DFT results

Q: What does HSE06 hybrid DFT give for HfScZn$_{4}$ (P4/mmm, #123) (remark: without LO-TO splitting)?
A: The top zone-centre optical mode is 223 cm^-1.

Task: estimate the rSCAN result for ZrNiAl-type LaPdSn (+4.5% [11$\bar{2}$0] uniaxial strain, lateral dimensions fixed).
Answer: density of states N(E) averaged over approximately E$_{F}$ ± 0.2 eV 0.288 states/eV per atom

Q: What does r2SCAN meta-GGA give for AgAlO$_{2}$ (Pna2$_{1}$, #33) (uniaxial strain ε = +1.5% along [001])?
A: The E$_{strained}$ − E$_{unstrained}$ is 1.037 meV atom⁻¹ and the tension-positive uniaxial stress is 1.810 GPa.

Task: estimate the DD-r2SCANH result for Cs$_{2}$Se$_{4}$TlV (I$\bar{4}$2m, #121) (under 1 GPa pressure).
Answer: theoretical smallest valence-to-conduction band gap at the same k-point 2.872 eV

Q: What does r2SCAN+rVV10 give for Cu3Au-type Ir$_{3}$Zr?
A: The density of states N(E) averaged over approximately E$_{F}$ ± 0.2 eV is 0.651 states/eV per atom and the average Fermi velocity is 5.278 10⁵ m/s.

Q: What does WC give for CaCuF$_{6}$ (R$\bar{3}$, #148) (ε$_{biax}$ = +1.6% in the (0001) plane)?
A: The total magnetic moment per atom is 0.12 Bohr magnetons per atom.

Q: What does SevenNet-l3i5 (machine-learned potential) give for Au$_{2}$HfSr (P4/mmm, #123) (in the unit cell of SrHfPd$_{2}$) (remark: without LO-TO splitting)?
A: The top zone-centre optical mode is 154 cm^-1.

Task: estimate the PET-OMat-S (machine-learned potential) result for NbNi$_{2}$Ta$_{3}$W$_{6}$ (Immm, #71) (remark: without LO-TO splitting).
Answer: top zone-centre optical mode 247 cm^-1